DFT (r2SCAN) predicts that a neutral vacancy on the phosphorus sublattice in NbSiP (P4/nmm, #129) (periodic cell with 24 atoms) has a DOS within ~0.4 eV of E_F of 0.248 states/eV per atom.
SCAN predicts that Mg16ScAl12 (I-43m, #217) has a DOS within ~0.4 eV of E_F of 0.374 states/eV per atom.
Experimentally, ZrO2 (monoclinic, P21/c) has a mean surface energy of 3.4 J/m² (surface enthalpy, anhydrous surface, averaged over facets, calorimetry on nanoparticles). DFT (PBEsol) gives the (001) monoclinic zirconium oxide surface (P21/c, #14) (5.2-Å-thick slab) a surface formation energy of 1.32 J m⁻².
DFT (PBE) gives neutral antisite antimony on the zinc sublattice in Sr3Zn4Sb4 (C2/m, #12) (33-atom supercell, elemental reference states) (remark: doubtful: it includes the strain energy of another functional's geometry) an E_form of 0.55 eV.
PET-MAD-S 1.6 (machine-learned potential) predicts that the (100) Zr5C2N3 surface (C2/m, #12) (7.3-Å-thick slab) has a surface formation energy of 2.09 J m⁻².
When HgIn2S4 (Fd-3m) is measured, the band gap is 2.0 eV (spinel). DFT (r2SCAN) gives mercury thioindate (Fd-3m, #227) a calculated band-gap energy of 0.94 eV.
DFT (r2SCAN) predicts that Si substituting for B in BSb (F-43m) (1 in 16) (remark: doubtful) has a net μ_spin per cell of 0.333 Bohr magnetons and a largest atomic spin magnetic moment of 0.015 Bohr magnetons.
DFT (PBEsol) gives Hf2ZnHgO6 (R3, #146) a m_h* (harmonic average over directions) of 1.401 m0.